Simulation summary

Task: estimate the PBEsol result for layered hexagonal (held flat) Al0.75Sc0.25N with Ga on 16.7% of the cation sites (clamped to the wurtzite phase's (0001) plane at 0% biaxial strain, one quasi-random Al28Sc12Ga8N48 cell) (remark: not checked against measurements).
Answer: cell parameter a 3.232 Å and c 4.547 Å

Task: estimate the PBEsol result for anatase TiO₂ co-doped with 1 La and 1 Ta on Ti sites per 8 formula units (lowest arrangement found, stress-free, space group P1, the ideal anatase cell's axes a ≤ b) (remark: not checked against measurements).
Answer: lattice parameter along the a axis 3.781 Å, b 3.830 Å, lattice constant c 10.412 Å, cell volume per formula unit 37.69 Å3 and largest absolute difference between a cell angle and 90° 0.8 degrees

Task: estimate the LDA result for Y-substituted wurtzite GaN (8.33% cation-site substitution) ((0001) film at -1% biaxial strain, one quasi-random Ga44Y4N48 cell) (remark: not checked against measurements).
Answer: cell parameter a 3.174 Å and c 5.208 Å

Q: What does LDA give for magnesium- and oxygen-doped cubic rocksalt GaN (2.08% of cation sites and 2.08% of anion sites, respectively) (stress-free, one quasi-random Ga47MgN47O cell) (remark: not checked against measurements)?
A: The cell parameter a is 4.184 Å.